Task: estimate the r2SCAN result for an excess electron self-trapped as a small polaron in CuBSe2 (Pna2_1) (remark: no self-trapped carrier was found).
Answer: trapping energy 0.00 eV

Q: What does r²SCAN+rVV10 give for an excess electron self-trapped as a small polaron in ordered Ca3BiAs0.5P0.5 (P2_1/c) (remark: no self-trapped carrier was found)?
A: The trapping energy is 0.00 eV.

Task: estimate the r2SCAN result for a self-trapped hole in Ti2Rh2SbAs (Pm) (remark: no self-trapped carrier was found).
Answer: trapping energy 0.00 eV

Task: estimate the r2SCAN result for an excess electron self-trapped as a small polaron in Na2Li(NH2)3 (P4_2/m) (remark: no self-trapped carrier was found).
Answer: trapping energy 0.00 eV

Q: What does r2SCAN give for an excess electron self-trapped as a small polaron in strontium zinc silicate (Sr2ZnSi2O7) (P-42_1m) (remark: no self-trapped carrier was found)?
A: The trapping energy is 0.00 eV.

Q: What does r2SCAN give for a self-trapped hole (STH) in magnesium selenite (MgSeO3) (Pnma)?
A: The trapping energy is 0.47 eV, the level above valence band is 1.41 eV, the distortion energy is 0.94 eV and the hopping barrier is 0.16 eV.

Q: What does r2SCAN give for a self-trapped hole (STH) in cesium magnesium hydride CsMgH3 (R-3m)?
A: The trapping energy is 0.42 eV, the level above valence band is 2.68 eV and the distortion energy is 2.26 eV.

Task: estimate the r²SCAN+rVV10 result for a self-trapped electron in BaHgSe2 (Pmc21) (remark: no self-trapped carrier was found).
Answer: trapping energy 0.00 eV

Q: What does r2SCAN give for a self-trapped electron in Tb3CuSnS7 (P63)?
A: The trapping energy is 0.28 eV, the level below conduction band is 0.87 eV and the distortion energy is 0.59 eV.

Q: What does r2SCAN give for an excess electron self-trapped as a small polaron in magnesium beryllium sulfide MgBeS2 (I-42d) (remark: no self-trapped carrier was found)?
A: The trapping energy is 0.00 eV.

Task: estimate the r²SCAN+rVV10 result for a self-trapped hole (STH) in potassium copper niobium selenide KCu2NbSe4 (Ama2) (remark: no self-trapped carrier was found).
Answer: trapping energy 0.00 eV

Task: estimate the r2SCAN result for an excess electron self-trapped as a small polaron in yttrium oxyfluoride (YOF) (Pnma).
Answer: trapping energy 0.69 eV, level below conduction band 2.12 eV, distortion energy 1.43 eV and hopping barrier 0.32 eV

Q: What does r2SCAN give for an excess electron self-trapped as a small polaron in NbO(AsO4) (P4/n)?
A: The trapping energy is 0.21 eV, the level below conduction band is 0.76 eV and the distortion energy is 0.55 eV.

Q: What does r²SCAN+rVV10 give for a self-trapped hole (STH) in tritin octafluoride (Sn3F8) (P2_1/c)?
A: The trapping energy is 1.03 eV, the level above valence band is 2.40 eV, the distortion energy is 1.37 eV and the hopping barrier is 0.30 eV.

Task: estimate the r²SCAN+rVV10 result for an excess electron self-trapped as a small polaron in antimony selenide (Sb2Se3) (C2/m) (remark: no self-trapped carrier was found).
Answer: trapping energy 0.00 eV

Task: estimate the r2SCAN result for an excess electron self-trapped as a small polaron in yttrium gold antimonide Y3Au3Sb4 (I-43d) (remark: no self-trapped carrier was found).
Answer: trapping energy 0.00 eV

Q: What does r2SCAN give for an excess electron self-trapped as a small polaron in ordered CdSiAs0.5P1.5 (C2) (remark: no self-trapped carrier was found)?
A: The trapping energy is 0.00 eV.

Q: What does r2SCAN give for a self-trapped hole in AgGaSiS4 (I-4)?
A: The trapping energy is 0.06 eV, the level above valence band is 0.47 eV and the distortion energy is 0.41 eV.

Task: estimate the r²SCAN+rVV10 result for a self-trapped hole (STH) in C10H12La2O16 (P2_1/c).
Answer: trapping energy 1.24 eV, level above valence band 3.13 eV and distortion energy 1.89 eV

Task: estimate the r2SCAN result for a self-trapped electron in Ba(ClO3)2·H2O (C2/c).
Answer: trapping energy 2.62 eV, level below conduction band 5.55 eV, distortion energy 2.93 eV and hopping barrier 1.41 eV

Q: What does r²SCAN+rVV10 give for a self-trapped hole (STH) in As2SO6 (P2_12_12)?
A: The trapping energy is 0.54 eV, the level above valence band is 2.64 eV and the distortion energy is 2.10 eV.

Q: What does r2SCAN give for a self-trapped hole in SrBiO2Br (Cmcm)?
A: The trapping energy is 0.29 eV, the level above valence band is 0.83 eV and the distortion energy is 0.54 eV.

Task: estimate the r2SCAN result for a self-trapped hole (STH) in strontium rhodium tantalum oxide Sr2RhTaO6 (I4/m).
Answer: trapping energy 0.22 eV, level above valence band 0.87 eV and distortion energy 0.65 eV

Task: estimate the r2SCAN result for an excess electron self-trapped as a small polaron in AlGeO3 (P-31m).
Answer: trapping energy 0.24 eV, level below conduction band 1.64 eV and distortion energy 1.40 eV

Q: What does r²SCAN+rVV10 give for a self-trapped electron in Mg3Se2S (Cc) (remark: no self-trapped carrier was found)?
A: The trapping energy is 0.00 eV.

Q: What does r2SCAN give for an excess electron self-trapped as a small polaron in Ag2MgGeS4 (I-4) (remark: no self-trapped carrier was found)?
A: The trapping energy is 0.00 eV.

Q: What does r2SCAN give for an excess electron self-trapped as a small polaron in Zn2AlO2N (Cmc2_1) (remark: no self-trapped carrier was found)?
A: The trapping energy is 0.00 eV.

Task: estimate the r2SCAN result for a self-trapped hole (STH) in ordered BeSn0.5Ge0.5P2 (I-4) (remark: no self-trapped carrier was found).
Answer: trapping energy 0.00 eV

Q: What does r²SCAN+rVV10 give for an excess electron self-trapped as a small polaron in aluminum tin selenide Al4SnSe7 (Pc)?
A: The trapping energy is 0.16 eV, the level below conduction band is 1.03 eV and the distortion energy is 0.87 eV.

Q: What does r²SCAN+rVV10 give for a self-trapped hole (STH) in ordered CdTe0.75S0.25 (Pmn2_1) (remark: no self-trapped carrier was found)?
A: The trapping energy is 0.00 eV.

Q: What does r2SCAN give for an excess electron self-trapped as a small polaron in yttrium scandate (YScO3) (P6_3cm)?
A: The trapping energy is 0.29 eV, the level below conduction band is 1.24 eV and the distortion energy is 0.95 eV.

Q: What does r²SCAN+rVV10 give for an excess electron self-trapped as a small polaron in gold aluminum telluride AuAlTe2 (P4_2/m) (remark: no self-trapped carrier was found)?
A: The trapping energy is 0.00 eV.